formula & system & theory & remark & result \\
\hline
gaseous TaI & name: tantalum monoiodide & ωB97M-V without VV10//ωB97X-D3(BJ) & a ground state's spin is unsure & μ 3.03 D \\
isolated neutral F–Nb diatomic system & positive sign corresponds to δ+ on Nb, lowest electronic state obtained & scalar-relativistic r2SCAN & - & dipole moment function μ(R) at R = 0.2 Å 2.21 D; dipole moment function μ(R) at R = 0.25 Å 2.55 D; dipole moment function μ(R) at R = 0.3 Å 2.93 D; dipole moment function μ(R) at R = 0.35 Å 3.18 D; dipole moment function μ(R) at R = 0.4 Å 3.23 D; dipole moment function μ(R) at R = 0.45 Å 3.08 D \\
gaseous GeEt3Cl & name: chlorotriethylgermane & ωB97M-V without VV10//ωB97X-D3(BJ) & - & μ 2.81 D \\
gaseous InMe3(py) & name: trimethyl(pyridine)indium & ωB97M-V without VV10//ωB97X-D3(BJ) & - & μ 5.77 D \\
gaseous LaEtCl2 & - & PBE0-D3(BJ) & - & dipole moment 4.41 D; E_HOMO -6.67 eV; computed HOMO–LUMO gap 4.70 eV; ZPE 167.4 kJ/mol; standard entropy S° at 298 K 401 J/(mol K); harmonic frequency of the strongest IR band 307 cm-1 \\
gaseous BHI2 & name: diiodoborane & ωB97M-V without VV10//ωB97X-D3(BJ) & - & μ 0.19 D \\
gaseous Hf(NMe2)2(OH)2 & name: bis(dimethylamido)dihydroxohafnium & ωB97M-V without VV10//ωB97X-D3(BJ) & - & μ 0.24 D \\
isolated neutral N–Sc diatomic system & positive sign corresponds to δ+ on Sc, lowest electronic state obtained & scalar-relativistic r2SCAN & - & dipole moment function μ(R) at R = 0.9 Å 0.49 D; dipole moment function μ(R) at R = 1 Å 1.47 D; dipole moment function μ(R) at R = 1.1 Å 2.48 D; dipole moment function μ(R) at R = 1.2 Å 3.53 D; dipole moment function μ(R) at R = 1.3 Å 4.68 D; dipole moment function μ(R) at R = 1.4 Å 5.66 D \\
gaseous Se(SiMe3)2 & - & PBE0-D3(BJ) & - & dipole moment 1.77 D; E_HOMO -6.39 eV; computed HOMO–LUMO gap 6.05 eV; ZPE 588.7 kJ/mol; standard entropy S° at 298 K 534 J/(mol K); harmonic frequency of the strongest IR band 841 cm-1 \\
gaseous [GaMe2(NEtMe)]2 & - & PBE0-D3(BJ) & - & dipole moment 0.49 D; E_HOMO -6.65 eV; computed HOMO–LUMO gap 6.32 eV; ZPE 966.4 kJ/mol; standard entropy S° at 298 K 654 J/(mol K); harmonic frequency of the strongest IR band 3125 cm-1 \\
isolated neutral Ga–Ba diatomic system & positive sign corresponds to δ+ on Ba, lowest electronic state obtained & scalar-relativistic r2SCAN & - & dipole moment function μ(R) at R = 1.3 Å 5.90 D; dipole moment function μ(R) at R = 1.4 Å 6.20 D; dipole moment function μ(R) at R = 1.5 Å 6.42 D; dipole moment function μ(R) at R = 1.6 Å 6.57 D; dipole moment function μ(R) at R = 1.8 Å 6.78 D; dipole moment function μ(R) at R = 2 Å 7.02 D \\
gaseous GeEt4 & name: tetraethylgermane & ωB97M-V without VV10//ωB97X-D3(BJ) & - & μ 0.00 D \\
gaseous AlCl2(dmae) & name: dichloro(2-dimethylaminoethoxo)aluminium & ωB97M-V without VV10//ωB97X-D3(BJ) & - & μ 6.77 D \\
gaseous HfF4(NCMe) & name: (acetonitrile)tetrafluorohafnium & ωB97M-V without VV10//ωB97X-D3(BJ) & - & μ 9.03 D \\
gaseous Ge(dmae)2 & dmae: 2-dimethylaminoethoxo & PBE0-D3(BJ) & - & dipole moment 0.20 D; E_HOMO -5.41 eV; computed HOMO–LUMO gap 5.22 eV; ZPE 761.0 kJ/mol; standard entropy S° at 298 K 519 J/(mol K); harmonic frequency of the strongest IR band 1150 cm-1 \\
gaseous WHBr5 & - & PBE0-D3(BJ) & - & dipole moment 1.17 D; E_HOMO -7.60 eV; computed HOMO–LUMO gap 3.00 eV; ZPE 33.8 kJ/mol; standard entropy S° at 298 K 473 J/(mol K); harmonic frequency of the strongest IR band 265 cm-1 \\
gaseous Nb(SH) & name: (sulfanyl)niobium & ωB97M-V without VV10//ωB97X-D3(BJ) & - & μ 3.62 D \\
isolated neutral Na–Nb diatomic system & positive sign corresponds to δ+ on Nb, lowest electronic state obtained & scalar-relativistic r2SCAN & - & dipole moment function μ(R) at R = 0.2 Å 0.26 D; dipole moment function μ(R) at R = 0.25 Å 3.88 D; dipole moment function μ(R) at R = 0.3 Å 3.39 D; dipole moment function μ(R) at R = 0.35 Å 4.23 D; dipole moment function μ(R) at R = 0.4 Å 5.23 D; dipole moment function μ(R) at R = 0.45 Å 5.93 D \\
gaseous BOF & name: fluorooxoboron & ωB97M-V without VV10//ωB97X-D3(BJ) & - & μ 2.19 D \\
isolated neutral As–Ir diatomic system & positive sign corresponds to δ+ on Ir, lowest electronic state obtained & scalar-relativistic r2SCAN & - & dipole moment function μ(R) at R = 0.8 Å -2.41 D; dipole moment function μ(R) at R = 0.9 Å -1.63 D; dipole moment function μ(R) at R = 1 Å -0.73 D; dipole moment function μ(R) at R = 1.1 Å -1.91 D; dipole moment function μ(R) at R = 1.2 Å -1.95 D; dipole moment function μ(R) at R = 1.3 Å -1.34 D \\
isolated neutral Br–Re diatomic system & positive sign corresponds to δ+ on Re, lowest electronic state obtained & scalar-relativistic r2SCAN & - & dipole moment function μ(R) at R = 0.8 Å -2.48 D; dipole moment function μ(R) at R = 0.9 Å -1.69 D; dipole moment function μ(R) at R = 1 Å -0.94 D; dipole moment function μ(R) at R = 1.1 Å -1.94 D; dipole moment function μ(R) at R = 1.2 Å -1.34 D; dipole moment function μ(R) at R = 1.3 Å -0.89 D \\
gaseous B(SiH3)2 & name: bis(silyl)boron & ωB97M-V without VV10//ωB97X-D3(BJ) & - & μ 0.01 D \\
isolated neutral Si–Cu diatomic system & positive sign corresponds to δ+ on Cu, lowest electronic state obtained & scalar-relativistic r2SCAN & - & dipole moment function μ(R) at R = 1.1 Å 0.17 D; dipole moment function μ(R) at R = 1.2 Å 0.37 D; dipole moment function μ(R) at R = 1.3 Å 0.62 D; dipole moment function μ(R) at R = 1.4 Å 0.87 D; dipole moment function μ(R) at R = 1.5 Å 0.79 D; dipole moment function μ(R) at R = 1.6 Å 1.01 D \\
isolated neutral F–Ir diatomic system & positive sign corresponds to δ+ on Ir, lowest electronic state obtained & scalar-relativistic r2SCAN & - & dipole moment function μ(R) at R = 0.5 Å -4.04 D; dipole moment function μ(R) at R = 0.6 Å -2.57 D; dipole moment function μ(R) at R = 0.7 Å -2.22 D; dipole moment function μ(R) at R = 0.8 Å -2.60 D; dipole moment function μ(R) at R = 0.9 Å -3.33 D; dipole moment function μ(R) at R = 1 Å -3.55 D \\
gaseous TeCl(NCO) & - & PBE0-D3(BJ) & - & dipole moment 2.35 D; E_HOMO -6.67 eV; computed HOMO–LUMO gap 3.96 eV; ZPE 36.9 kJ/mol; standard entropy S° at 298 K 354 J/(mol K); harmonic frequency of the strongest IR band 2324 cm-1 \\
isolated neutral Mg–Ca diatomic system & positive sign corresponds to δ+ on Ca, lowest electronic state obtained & scalar-relativistic r2SCAN & - & dipole moment function μ(R) at R = 0.9 Å 2.89 D; dipole moment function μ(R) at R = 1 Å 2.62 D; dipole moment function μ(R) at R = 1.1 Å 4.16 D; dipole moment function μ(R) at R = 1.2 Å 4.41 D; dipole moment function μ(R) at R = 1.3 Å 4.51 D; dipole moment function μ(R) at R = 1.4 Å 4.66 D \\
gaseous BMe(NEtMe) & name: (ethylmethylamido)(methyl)boron & ωB97M-V without VV10//ωB97X-D3(BJ) & - & μ 1.94 D \\
gaseous AgCl(CO) & name: carbonylchlorosilver & ωB97M-V without VV10//ωB97X-D3(BJ) & - & μ 6.28 D \\
gaseous Ga2(C2H6NO)2(Me)4 (C2H6NO has SMILES CN(C)[O-]) & from the crystal with space group P21/c, 2 formula units per primitive cell & rev-vdW-DF2 & - & dipole moment μ 0.00 D; harmonic wavenumber of the lowest-frequency vibrational mode 21 cm-1; Ga-O bond length (avg.) 1.916 angstrom; Ga-C bond length (avg.) 1.977 angstrom; Ga-N bond length (avg.) 2.111 angstrom \\
gaseous Zr(allyl)Cl3 & name: (allyl)trichlorozirconium & ωB97M-V without VV10//ωB97X-D3(BJ) & - & μ 3.77 D \\
isolated neutral H–La diatomic system & positive sign corresponds to δ+ on La, lowest electronic state obtained & scalar-relativistic r2SCAN & - & dipole moment function μ(R) at R = 0.05 Å 0.41 D; dipole moment function μ(R) at R = 0.07 Å 0.42 D; dipole moment function μ(R) at R = 0.1 Å 0.76 D; dipole moment function μ(R) at R = 0.125 Å 0.83 D; dipole moment function μ(R) at R = 0.15 Å 0.77 D; dipole moment function μ(R) at R = 0.2 Å 0.80 D \\
gaseous CH3CHCH2 & - & PBE0-D3(BJ) & - & dipole moment μ 0.43 D; E_HOMO -7.38 eV; computed HOMO-LUMO gap 7.32 eV; zero-point energy 209.3 kJ/mol; standard entropy S° at 298 K 264 J/(mol K) \\